Computed values

Within LAK + Landauer transport, NiAl (CsCl prototype) with Al replaced by Mo at the Σ5 [001](310) STGB (number of solute atoms per unit GB area = 1.29 nm⁻²) (remark: the same calculation in r2SCAN missed its lab check on pure metals' clean boundaries; may not be converged) is found to have an excess specific resistance relative to the clean boundary of 0.245 fΩ m², a RA of 0.840 fΩ m², a mean electron reflectivity of 45.6 % and a Landauer G/A of 0.5430 ×10¹⁵ S/m². Within PBEsol + Landauer transport, the nitrogen impurity at a Σ13 (320)/[001] symmetric tilt grain boundary in face-centered cubic copper (interstitial solute, 4.34×10¹⁴ atoms/cm²) (remark: the same calculation in r2SCAN missed its lab check on pure metals' clean boundaries; may not be converged) is found to have an excess specific resistance relative to the clean boundary of 0.61 fΩ m², a RA of 0.726 fΩ m², a mean electron reflectivity of 45.9 % and a Landauer G/A of 0.6323 ×10¹⁵ S/m².